{"formula": "TiMo3Se4Te4", "sg": "P3m1", "case": "-1% biaxial strain in the (0001) plane", "xc": "PBE+D3(BJ)", "cell volume per atom [Å³ per atom]": 21.7}
{"formula": "L12 Ni3Ge", "sg": "Pm-3m", "xc": "LDA", "cell volume per atom [Å³ per atom]": 10.6}